With DFT-r2SCAN, we obtain for the Li<sub>2</sub>Ni<sub>5</sub>O<sub>9</sub> (100) surface (No. 1) (remark: may be polar) a specific surface energy of 1.15 J m-2.

With DFT-r2SCAN, we obtain for the filled skutterudite BaRu<sub>4</sub>Sb<sub>12</sub> (310) surface a specific surface energy of 0.94 J m-2.

With DFT-r2SCAN, we obtain for the CuHf<sub>2</sub>Si<sub>4</sub> (021) surface (No. 63) a specific surface energy of 1.87 J m-2.

With DFT-r2SCAN, we obtain for the Dy<sub>11</sub>In<sub>9</sub>Ni<sub>4</sub> (100) surface (No. 65) (without spin polarization) a specific surface energy of 1.25 J m-2.

With DFT-r2SCAN, we obtain for the (11-20) surface of Tb2RhAl3 (P63/mmc) a specific surface energy of 1.48 J m-2.

Calculations on the Fe<sub>6</sub>TiV (001) surface (No. 123) with DFT-r2SCAN yield a specific surface energy of 2.61 J m-2.

Calculations on the BaI<sub>4</sub>Sn (11-1) surface (No. 13) with DFT-r2SCAN yield a specific surface energy of 0.10 J m-2.

With DFT-r2SCAN, we obtain for the (30-2) surface of SiTeS (P-1) a specific surface energy of 0.05 J m-2.

With DFT-r2SCAN, we obtain for the (101) surface of Ti5Be3 (P4/mmm) a specific surface energy of 2.49 J m-2.

Calculations on the As<sub>3</sub>In<sub>4</sub>S (211) surface (No. 121) with r2SCAN+rVV10 yield a specific surface energy of 0.51 J m-2.

Calculations on the CuO<sub>3</sub>Ta (111) surface (No. 12) with DFT-r2SCAN (remark: perhaps lowered by a distortion) yield a specific surface energy of 0.75 J m-2.

Calculations on the C<sub>3</sub>Cr<sub>2</sub>Ta<sub>2</sub> (31-1) surface (No. 12) with DFT-r2SCAN yield a specific surface energy of 1.95 J m-2.

Calculations on the MnP-type IrSi (011) surface with DFT-r2SCAN yield a specific surface energy of 1.67 J m-2.

Calculations on the Ir<sub>3</sub>Ni<sub>2</sub>Tb (30-31) surface (No. 191) (without spin polarization) with DFT-r2SCAN yield a specific surface energy of 2.31 J m-2.

Calculations on the AlO<sub>3</sub>Sm perovskite (120) surface with DFT-r2SCAN yield a specific surface energy of 1.76 J m-2.

With DFT-r2SCAN, we obtain for the (11-21) surface of Mg2SiO4 (P-3m1) a specific surface energy of 1.45 J m-2.

Calculations on the AlO<sub>5</sub>SrTa (10-2) surface (No. 15) with DFT-r2SCAN yield a specific surface energy of 1.19 J m-2.

With DFT-r2SCAN, we obtain for the (110) surface of SrNiGe2 (Cmcm) (no spin) a specific surface energy of 0.87 J m-2.

Calculations on the ordered CdGe<sub>0.5</sub>Si<sub>0.5</sub>As<sub>2</sub> (101) surface (No. 82) with r2SCAN+rVV10 yield a specific surface energy of 0.82 J m-2.

With DFT-r2SCAN, we obtain for the low-temperature Al<sub>11</sub>Mn<sub>4</sub> (01-1) surface a specific surface energy of 1.41 J m-2.

Calculations on the Ba<sub>2</sub>P<sub>2</sub>Se<sub>6</sub> (011) surface (No. 14) with DFT-r2SCAN yield a specific surface energy of 0.22 J m-2.

With DFT-r2SCAN, we obtain for the CdZr<sub>2</sub> (001) surface (No. 139) a specific surface energy of 1.37 J m-2.

With DFT-r2SCAN, we obtain for the (110) surface of MgAl10O16 (Cm) (remark: may be polar) a specific surface energy of 1.74 J m-2.

With DFT-r2SCAN, we obtain for the (114) surface of Mo5SiB2 (I4/mcm) a specific surface energy of 2.95 J m-2.